First-principles data

cubic caesium antimonide, spin polarisation off; PBE; theoretical density 4.25 g/cm3; atomization energy per atom 1.55 eV per atom; vs experimental value: Cs3Sb (cubic, Fm-3m): density 4.4 g/cm³
Si3I6Cl2 (C2); rev-vdW-DF2; mean atomic volume 37.8 Å3/atom
Fe1 Mn1 Na1 O4 (No. 36); r2SCAN+U; net magnetization 0.00 Bohr magnetons per atom
Pb1 Pd1 Pt6 Ru2 (No. 139); r²SCAN; formation energy -0.04 eV per atom
Fe2 Sb1 Sn3 (No. 42); PBE; net magnetization 0.00 Bohr magnetons per atom
In4 Pt5 Sc2 (No. 156); PBEsol, Reuss's bound at 300 K; PBEsol Reuss bulk modulus KR at 300 K 132 GPa
LaPt (Pnma); PBE; theoretical density 10.87 g/cm3; E_compound − E_competing phases -89 meV/atom; atomization energy per atom 6.05 eV per atom; N(EF) 0.58 per eV per atom
Au1 Na1 Se2 (No. 14); r2SCAN+rVV10; net magnetization 0.00 Bohr magnetons per atom
La2 S5 Sn1 (No. 55); r²SCAN; formation energy -1.78 eV per atom
O6 Ru1 Sc1 Sr2 (No. 14); PBE; formation energy -2.48 eV per atom
Na2LiSb (F-43m); r2SCAN+rVV10; mean atomic volume 22.7 Å3/atom
Ge1 Li8 Mg1 (No. 85); PBE; net magnetization 0.00 Bohr magnetons per atom
Ni1 S4 Zr2 (No. 12); r²SCAN; max. atomic moment 0.80 Bohr magnetons; net magnetization 0.00 T; modulus of the electron spin polarization P(EF) 0.0 %; min(E_non-FM) − EFM -22 meV per magnetic atom
Be1 Li1 Pt2 (No. 225); r²SCAN; net magnetization 0.00 Bohr magnetons per atom
Tl3VO4 (P213); r²SCAN; theoretical density 7.82 g/cm3; E_compound − E_competing phases 31 meV/atom; atomization energy per atom 4.42 eV per atom
AIS (No. 33); r2SCAN+rVV10; net magnetization 0.00 Bohr magnetons per atom
(CH₅N)(C₂N₂S₄) (No. 1); r2SCAN+D4; theoretical density 1.54 g/cm3
K1 Li1 Te1 (No. 129); G0W0 with spin-orbit coupling; theoretical bandgap energy 3.97 eV
ordered Sr₀.₅Ca₀.₅ (No. 187); PBE; net magnetization 0.00 Bohr magnetons per atom
sodium zirconium chloride (No. 162); HSE06+D3; theoretical bandgap energy 4.90 eV
ThMnRhSi2 (P42/mmc); r²SCAN; max. atomic moment 3.26 Bohr magnetons; net magnetization 0.00 T; modulus of the electron spin polarization P(EF) 0.0 %; min(E_non-FM) − EFM -90.9 meV per magnetic atom
Be12 Cu5 Y2 (No. 160); PBE; shear modulus G 74 GPa; Young's modulus (Y) 182 GPa
Na2 O5 Pb2 (No. 11); r²SCAN; net magnetization 0.00 Bohr magnetons per atom
Rh1 V1 (No. 221); r²SCAN; theoretical density 9.17 g/cm3; E_compound − E_competing phases 145 meV/atom; atomization energy per atom 5.35 eV per atom; N(EF) 1.08 per eV per atom